DFT results

GaSi3P (R3m, No. 160) / r²SCAN / electron density-of-states effective mass 1.59 m_e / effective electron mass m_n* in the direction of lowest mass 0.26 m_e / maximum directional electron effective mass 0.94 m_e / splitting between the lowest and next conduction bands at the conduction band minimum 0.50 eV / hole DOS mass 0.89 m_e / hole effective mass in the lightest direction 0.22 m_e
Si12O23 (C2, No. 5) / r²SCAN / electron density-of-states effective mass 0.86 m_e / effective electron mass m_n* in the direction of lowest mass 0.57 m_e / splitting between the lowest and next conduction bands at the conduction band minimum 0.22 eV / hole DOS mass 0.98 m_e / hole effective mass in the lightest direction 0.48 m_e / energy separation between the highest and second-highest valence bands at the VBM k-point 1.71 eV